First-principles data

crystal  space group  system  theory  remark  result
amorphous Ga-Zn oxide (Ga:Zn = 2:1)  -  O atom (bonded to 1 Ga and 3 Zn; 3.38 Å from the defect) at an O vacancy (charge 0; the missing O was bonded to 2 Ga and 2 Zn; nearest metals Zn at 2.1 Å, Ga at 2.2 Å, Ga at 2.2 Å, Zn at 2.3 Å and Ga at 3.5 Å)  LAK on r²SCAN geometries  such values missed their lab check; a learned potential made the glass; the sign means little, as η is near 1  C_Q (e²qQ/h) of ¹⁷O 1.23 MHz
amorphous SiO2 surface carrying 4.1 × 10¹⁴ OH/cm²  -  band of the Si-O stretch of OH bonded to Si (mixed with the motion of the slab's own bonds; one mode per cell) at the reacting site after the step O-H* + O-Hf(NEtMe)3* → (O)2Hf(NEtMe)2* + HNEtMe (earlier: Hf(NEtMe)4 binds at O-H and loses NEtMe as HNEtMe), slab model with a cell area of 1.5 nm²  PBEsol  such values missed their lab check in r2SCAN+rVV10; one small patch, and a learned potential made the glass; the product may have lower forms; less sure, as it couples to atoms that were held  harmonic frequency 896 cm⁻¹
monoclinic Ga2O3  -  Al_Ga-Be_Ga complex, charge +1, spin 1, on the Ga site with 4 O at a mean 1.84 Å and the Ga site with 6 O at a mean 2.00 Å, about C1 symmetry, nucleus: O with 3 Ga at 1.87 to 1.98 Å, 4.65 Å from the atom with the most spin  r²SCAN on HSE06 geometries  in a test radical the isotropic part was over 25% off the all-electron value  ¹⁷O Fermi contact term -27.0 MHz; anisotropic ¹⁷O hyperfine coupling constant b (A∥ = a + 2b) -19.7 MHz
amorphous In-Ga-Zn-O (In:Ga:Zn = 3:2:1)  -  O atom (bonded to 3 In; to 2 In and 1 Ga without the defect; 1.71 Å from the defect) at an O vacancy (charge +2; the missing O was bonded to 3 In and 1 Zn; nearest metals In at 2.3 Å, In at 2.3 Å, Zn at 2.5 Å, In at 2.5 Å and Ga at 3.4 Å)  r2SCAN  not checked against measurements; a learned potential made the glass; includes a lasting rearrangement of the glass; without the cell's charged background, about 0.2 eV higher per unit of positive charge; with the core hole its sign may differ  initial-state contribution to the O 1s binding energy shift from the average over O atoms in the defect-free film 0.01 eV; O 1s binding energy shift without final-state effects, relative to the same atom in the absence of the defect 0.28 eV
WC  P-6m2, hexagonal  free-standing 1.59 nm diameter [0001] nanowire, 54-atom W27C27 repeat unit, axial transport at 300 K  PBEsol on rescaled r²SCAN geometries  not checked against measurements; functionals differ widely on its moments  conductance in the ballistic limit 21.4 G₀; Sharvin conductance per unit area 0.840 ×10¹⁵ S/m²; ballistic conductance per unit area relative to bulk 3.43; conductivity normalised by its bulk value at the same constant τ 2.10
Ni(CO)4 adsorbed at 3.8 Cl nm⁻² precoverage on the Ni-terminated δ-Ni2Si(100) surface (axes b<a<c)  -  periodic surface cell of 1.05 square nanometres  rev-vdW-DF2  this method missed its lab check on clean surfaces; the layer rearranges into a higher form than its reference, and a lower one may exist; it may split as it lands; an adsorbed state may be short-lived  adsorption energy difference from the bare surface (positive if weaker) 0.13 eV
gaseous WF4Cl2  -  name: dichlorotetrafluorotungsten  binary-encounter-Bethe (BEB) theory on G0W0 levels//ωB97X-D3(BJ)  not checked against measurements  Maxwellian EII rate coefficient at kT_e = 2 eV 1.1e-16 m³/s; Maxwellian EII rate coefficient at kT_e = 3 eV 1.3e-15 m³/s; Maxwellian EII rate coefficient at kT_e = 5 eV 1.2e-14 m³/s; Maxwellian EII rate coefficient at kT_e = 10 eV 7.9e-14 m³/s
reaction 11/3 Ni2Al3(s) + Ni(tmeda)Cl2(g) → 25/3 NiAl(s) + 2 AlN(s) + 2 C(s) + 1/3 [AlCl3]2(g) + 4 CH4(g)  -  tmeda: tetramethylethylenediamine  rev-vdW-DF2  this method missed its lab check, putting depositions too far uphill  ΔE_elec of reaction -9.59 eV; ΔG at 200 °C with each gas at 1 bar -12.39 eV; ΔG at 300 °C with each gas at 1 bar -12.88 eV; ΔG at 400 °C with each gas at 1 bar -13.37 eV
hexagonal GaN  -  Mn_Ga-F_i complex, charge +2, spin 1/2, about Cs symmetry, nucleus: Ga with 4 N at 1.93 to 1.99 Å, 3.19 Å from the atom with the most spin, mean of 2 alike  HSE06  may be spin-contaminated; the sign means little, as η is near 1  ⁶⁹Ga nuclear quadrupole coupling eQV_zz/h 13.1 MHz; asymmetry parameter η 0.95
amorphous In-Ga-Zn-O (In:Ga:Zn = 1:3:6)  -  O atom (bonded to 1 Ga and 2 Zn; to 1 In, 1 Ga and 2 Zn without the defect; 3.44 Å from the defect) at an O vacancy (charge +2; the missing O was bonded to 1 In, 1 Ga and 2 Zn; nearest metals Ga at 2.2 Å, Zn at 2.2 Å, Zn at 2.3 Å, In at 2.5 Å and Zn at 2.9 Å)  r2SCAN  such values missed their lab check; a learned potential made the glass  C_Q (e²qQ/h) of ¹⁷O 5.07 MHz; electric field gradient asymmetry parameter 0.33
oxygen vacancy with 2 incorporated chlorine atoms near the interface of amorphous SiO2 on amorphous InGaZnO4  -  1.3 Å from interface 1 on the amorphous InGaZnO4 side  HSE06  one site in one model; its depth differs with its charge; not checked against measurements  energy released on binding 2 free Cl atoms at constant charge +1 3.18 eV; energy released on binding 2 free Cl atoms at constant charge 0 4.22 eV
SiO2 on Si3N4  -  N atom (bonded to 1 N at 1.45 Å and 2 Si at 1.69 to 1.73 Å; 2.6 Å from the defect's centre; 5.2 Å into the amorphous Si3N4 from the interface) at interstitial O (charge 0; 2.9 Å into the amorphous Si3N4 from the interface) in a stack  HSE06  one small model of the interface; atoms move off their sites  q_IAO(N) in the ground state -0.79 e
Ga3AlP4  P-43m  Ir on Ga's site, an ordered alloy  DD-RSH-CAM  a lower state may be missing  emission linewidth at 300 K for electron capture by the +1 charge state 0.28 eV
N on O's site near the interface of amorphous HfO2 on amorphous InGaZn4O7  -  6.7 Å into the amorphous InGaZn4O7 from interface 1  TASK  one site in one model; shallow levels aren't counted; includes a wider rearrangement of the stack; a more oxidized form may be more stable; its depth differs with its charge  stable charge state at the VBM of amorphous InGaZn4O7 5 e
amorphous In-Ga-Zn-O (In:Ga:Zn = 1:3:2)  -  O atom (of a hydroxyl; neighbours Zn at 1.95 Å (which has 5 O), In at 2.10 Å (6 O); H at 0.983 Å; 0.98 Å from the defect) at interstitial H (charge +1; as a hydroxyl; nearest metals Zn at 2.3 Å, In at 2.6 Å, Ga at 2.8 Å, Zn at 2.9 Å and Ga at 2.9 Å)  r2SCAN  such values missed their lab check; a learned potential made the glass; includes a lasting rearrangement of the glass; the sign means little, as η is near 1  C_Q (e²qQ/h) of ¹⁷O 6.02 MHz; electric field gradient asymmetry parameter 0.83
amorphous In-Ga oxide (In:Ga = 1:2)  -  O atom (bonded to 3 In and 1 Ga; 2.97 Å from the defect) at an O vacancy holding one H (charge -1; as H on metal; the missing O was bonded to 2 Ga; nearest metals Ga at 1.4 Å, Ga at 1.7 Å, Ga at 2.6 Å, In at 2.9 Å and In at 3.5 Å)  r2SCAN  not checked against measurements; a learned potential made the glass; metals trap two of the electrons, and in HSE06 such forms are almost never as stable as charge +1; without the cell's charged background, about 0.2 eV higher per unit of positive charge; with the core hole its sign may differ  initial-state contribution to the O 1s binding energy shift from the average over O atoms in the defect-free film -0.28 eV; O 1s binding energy shift without final-state effects, relative to the same atom in the absence of the defect -0.13 eV
pristine Mo(110)  -  band of the symmetric stretch of H bonded to B and Mo (mixed with the antisymmetric Mo-B stretch of B bonded to four Mo; antisymmetric stretch of H bonded to B and Mo; the 3rd highest in wavenumber of 3 such; one mode per cell) at the reacting site after the step BH3 → BH2* + H*, slab model with a cell area of 1.1 nm²  rev-vdW-DF2  such values missed their lab check in r2SCAN+rVV10; the product may have lower forms  harmonic frequency 648 cm⁻¹
bare Ir(111) surface  -  surface Ir atom (bonded to H and 9 Ir; 0.1 Å above the adsorbate-free surface's top heavy atom) beside the adsorbed product of the step Et* → CH2=CH2* + H* (earlier: Et is adsorbed alone), areal coverage of 0.98 per square nanometer  r²SCAN on r²SCAN+rVV10 geometries  the product may have lower forms  Bader effective charge of iridium in the ground state -0.03 e; QTAIM charge of Ir in the presence of the core hole, including the hole's charge -0.22 e
N on O's site in amorphous Ga-Zn oxide (Ga:Zn = 1:2)  -  mean over 4 sites with 1 Ga + 3 Zn around the replaced O  HSE06  a learned potential made the glass; not checked against measurements, and a related check on crystals missed  ΔE for filling V_O with ½N2 (q = 0 → -1, E_F = E_CBM, negative if favorable) 0.10 eV; ΔE for filling V_O with ½N2 (q = +2 → -1, E_F = E_CBM, negative if favorable) -0.68 eV
amorphous In-Ga-Zn oxide (In:Ga:Zn = 10:1:1)  -  O atom (neighbours Zn at 1.96 Å (which has 4 O), In at 2.15 Å (5 O), In at 2.27 Å (6 O), In at 2.33 Å (6 O); 2.14 Å from the defect) at an O vacancy (charge +2; the missing O was bonded to 2 In and 2 Zn; nearest metals Zn at 2.2 Å, In at 2.3 Å, In at 2.5 Å, Zn at 2.5 Å and In at 3.4 Å)  HSE06 ΔSCF on r²SCAN geometries  not checked against measurements; a learned potential made the glass; without the cell's charged background, about 0.2 eV higher per unit of positive charge  O 1s core-level binding energy shift relative to the O average in the defect-free film -0.06 eV
the aqueous cleavage of the Si-N bond of Si(OH)3-NH2 (a cluster model of silicon nitride) by H3PO4  -  6 further explicit waters, etchant at 1 mol/L, associative path  LC-ωPBE-D3(BJ)/SMD//B3LYP-D4  this method missed its lab check  relative Gibbs energy of the pre-reactive complex (25 °C, separated reactants as zero) -5.3 kJ mol⁻¹; ΔG(INT) vs. separated reactants (adduct, 25 °C) -27.4 kJ mol⁻¹; Gibbs free energy of TS2 (Si–N bond cleavage) relative to the separated reactants at 25 °C 6.2 kJ mol⁻¹; ΔG of the product complex vs. separated reactants (25 °C) -65.0 kJ mol⁻¹
diamond cubic Si  Fd-3m  Ga on Si's site next to interstitial Mn, charge +1, spin 5/2, about C3v symmetry, nucleus: Si with 4 Si at 2.36 to 2.42 Å and 1 Mn at 2.82 Å, 2.82 Å from the atom with the most spin, mean of 3 alike  HSE06  -  N↑ − N↓ in the atom's Voronoi cell 0.031 electrons; spin-up minus spin-down s occupation in the atom's PAW sphere 0.002 electrons; p-orbital spin population in the atom's PAW sphere 0.010 electrons; d contribution to the site's PAW-sphere spin magnetisation 0.002 electrons
WS2  -  recoiling W atom, 2H phase, CN = 6 (S), 150-atom supercell, T = 0 K, r2SCAN+rVV10 lattice parameters, v₀ ∥ [-1 0.73 0.27 -0.02], 55° from a bond axis, miss distance 0.8 Å to the W atom 3.1 Å ahead, single MD trajectory, 51.4 eV PKA  r²SCAN molecular dynamics  -  number of displaced atoms remaining (interstitial, off-site or antisite) 3; like-atom replacement count 0.00; final PKA displacement 1.9 Å
gas-phase dissociative ionization e⁻ + LaEt2(OH) → LaEt(OH) + C2H5⁺ + 2 e⁻  -  -  CCSD(T)//ωB97X-D3(BJ)  not checked against measurements  thermochemical onset at 0 K 10.61 eV